r2SCAN+rVV10//rev-vdW-DF2 predicts that the reaction Si3H8* → SiH3SiH2SiH2* + H* on Si-terminated Mo3Si(110) precovered with 3.0 CO per nm² (1.35 nm² cell) (remark: the same calculation in rev-vdW-DF2 missed its lab check on clean surfaces' barriers) has a reverse activation barrier from the separately adsorbed products of 0.33 eV, an energy of the transition state relative to the gas-phase reactant of -2.02 eV and an energy of the transition state less that on the clean surface, both relative to the gas of 0.05 eV.
DFT-r2SCAN predicts that a Si vacancy near the interface of nitrided SiO2 on Si0.75Ge0.25(110) strained to Si (2.7 Å from interface 1 on the Si0.75Ge0.25 side, at a site with 2 Ge and 2 Si nearest neighbours) (remark: one site in one model; a nearby site is lower; a lower state of another sort isn't counted; the defect moves or rebonds away from this site; includes a wider rearrangement of the stack; its rebonding leaves an atom further out short of a bond; the same calculation in HSE06 missed its lab check) has a transition level above valence band of Si0.75Ge0.25 (0/-1) of 0.38 eV.
DFT-HSE06 predicts that a F dopant on an O site neighboring an Al dopant on a Zr site in hafnium zirconate (HfZrO4) (Pc) (polar orthorhombic phase, Hf and Zr in alternate (001) planes, charge +1, spin 1/2, on the O site with 2 Hf and 1 Zr at a mean 2.11 Å, about C1 symmetry, nucleus: O with 1 Al at 1.89 Å, 1 Hf at 2.30 Å and 1 Zr at 2.60 Å, with the most spin) (remark: a lower, rearranged state exists) has an isotropic ¹⁷O hyperfine coupling a of -51.7 MHz, an axial ¹⁷O hyperfine coupling b (A∥ = a + 2b) of -110 MHz, a quadrupole coupling eQVzz/h of ¹⁷O of -11.3 MHz, a field-gradient asymmetry η of 0.43, a net spin on the atom (in its Voronoi cell) of 0.712 electrons and a net s spin on the atom (in its PAW sphere) of 0.012 electrons.
CCSD(T)//ωB97X-D3(BJ) gives the gas-phase dissociative ionization e⁻ + LaCl2(NEt2) → LaCl(NEt2)⁺ (rearranged) + Cl + 2 e⁻ (remark: not checked against measurements) a thermochemical threshold energy at 0 K of 10.33 eV.
r2SCAN+rVV10 gives the band of the rock of CH3 bonded to N (mixed with the Ta-N stretch of N bonded to two C, Ru and Ta; the 4th highest in wavenumber of 4 such; one mode per cell) at the reacting site after the step Ta(NMe2)5 → Ta(NMe2)4* + NMe2* on bare Ru(0001) surface (cell area 1.0 nm²) (remark: such values missed their lab check in r2SCAN+rVV10; the product may have lower forms) a harmonic wavenumber of 540 cm-1 and a harmonic wavenumber with D in place of H of 468 cm-1.
HSE06 on r2SCAN geometries gives an O atom (bonded to 2 In and 1 Ga at 1.93 to 2.19 Å) in a-InGaZnO (In:Ga:Zn = 3:1:1) (defect-free quenched configuration #7) (remark: such values missed their lab check; a learned potential made the glass) a quadrupole coupling C_Q of ¹⁷O of 4.57 MHz.
r2SCAN+rVV10 gives a single Ag adatom on the Pt(100) surface (remark: this method missed its lab check on barriers) a hopping diffusion barrier in the easiest direction of 0.556 eV and a barrier for exchange with a surface atom of 0.900 eV.
RPBE//rev-vdW-DF2 gives the reaction Si3H8* → SiH3SiH2SiH2* + H* on Ni/Si-terminated NiSi(111) precovered with 1.7 CH2CHCH2 per nm² (1.16 nm² cell) (remark: not checked against measurements) a reaction energy (each species adsorbed separately) of -1.12 eV.